Simulation summary

amorphous SiO2 with 4.1 OH/nm², HfCl4 adsorbed on a full inhibitor layer of butyl(dimethylamino)dimethylsilane (bound by SiMe2(nBu)(NMe2) + H* → SiC6H15* + C2H7N; 2.1 per nm²), less one molecule per cell,, surface cell area 1.45 nm²; transition-state theory on HSE06-D3(BJ)//r2SCAN+rVV10 (remark: not checked against measurements; one patch of a glass that a learned potential made; the slab has a lower form; with estimated vibrations); activation energy of non-dissociative desorption at 250 °C (Arrhenius): 1.07 eV; log10(k_des/s⁻¹) for molecular desorption at 150 °C: 5.1; log10(k_des/s⁻¹) for molecular desorption at 250 °C: 7.5; log10(k_des/s⁻¹) for molecular desorption at 350 °C: 9.1
W (110), bare, Mo(C6H6)2 adsorbed on a full inhibitor layer of aniline (bound by aniline → C6H6N* + ½ H2; 2.0 per nm²), less one molecule per cell,, surface cell area 1.48 nm²; transition-state theory on r2SCAN+rVV10 (remark: not checked against measurements; a structure isn't fully relaxed; with estimated vibrations); activation energy of non-dissociative desorption at 250 °C (Arrhenius): 4.30 eV; log10 of the frequency factor for molecular desorption in s⁻¹ at 250 °C: 17.6; log10(k_des/s⁻¹) for molecular desorption at 150 °C: -33.7; log10(k_des/s⁻¹) for molecular desorption at 250 °C: -23.8; log10(k_des/s⁻¹) for molecular desorption at 350 °C: -17.2
bare Ru(0001), NH3 adsorbed on a full inhibitor layer of aniline (bound by aniline → C6H6N* + ½ H2; 1.9 per nm²), 1.57 nm² cell; transition-state theory on optB88-vdW//r2SCAN+rVV10 (remark: r2SCAN+rVV10 missed its lab check on layers' densities and losses); activation energy of non-dissociative desorption at 250 °C (Arrhenius): 0.73 eV; log10(k_des/s⁻¹) for molecular desorption at 150 °C: 8.3; log10(k_des/s⁻¹) for molecular desorption at 250 °C: 9.9; log10(k_des/s⁻¹) for molecular desorption at 350 °C: 11.1; log10(k_des/s⁻¹) for molecular desorption at 450 °C: 11.8
Mo (110), bare, tetrakis(dimethylamido)molybdenum adsorbed on a full inhibitor layer of (dimethylamino)trimethylsilane (bound by SiMe3(NMe2) → SiC5H14N* + ½ H2; 2.0 per nm²), less one molecule per cell,, surface cell area 1.54 nm²; transition-state theory on r2SCAN+rVV10 (remark: not checked against measurements; with estimated vibrations); activation energy of non-dissociative desorption at 250 °C (Arrhenius): 3.12 eV; log10 of the frequency factor for molecular desorption in s⁻¹ at 250 °C: 22.3; log10(k_des/s⁻¹) for molecular desorption at 150 °C: -14.8; log10(k_des/s⁻¹) for molecular desorption at 250 °C: -7.7; log10(k_des/s⁻¹) for molecular desorption at 350 °C: -2.9
amorphous Si3N4 with 4.3 NH2 and 4.3 NH per nm², tricarbonyl(2,3-dimethylbutadiene)ruthenium adsorbed on a full inhibitor layer of acetylacetone (enol) (bound by Hacac + NH2* → C5H7O2* + NH3; 3.4 per nm²), less one molecule per cell,, 1.16 nm² cell; transition-state theory on optB88-vdW//r2SCAN+rVV10 (remark: not checked against measurements; one patch of a glass that a learned potential made; the slab has a lower form; with estimated vibrations); activation energy of non-dissociative desorption at 250 °C (Arrhenius): 0.96 eV; log10(k_des/s⁻¹) for molecular desorption at 150 °C: 6.9; log10(k_des/s⁻¹) for molecular desorption at 250 °C: 9.2; log10(k_des/s⁻¹) for molecular desorption at 350 °C: 10.6
amorphous Al2O3 with 7.2 OH/nm², Mo(CO)6 adsorbed on a full inhibitor layer of ethanethiol (bound by EtSH + OH* → C2H5S* + H2O; 4.5 per nm²), surface cell area 1.11 nm²; transition-state theory on HSE06-D3(BJ)//r2SCAN+rVV10 (remark: not checked against measurements; one patch of a glass that a learned potential made; the slab has a lower form; with estimated vibrations); activation energy of non-dissociative desorption at 250 °C (Arrhenius): 0.43 eV; log10(k_des/s⁻¹) for molecular desorption at 150 °C: 11.3; log10(k_des/s⁻¹) for molecular desorption at 250 °C: 12.3; log10(k_des/s⁻¹) for molecular desorption at 350 °C: 12.9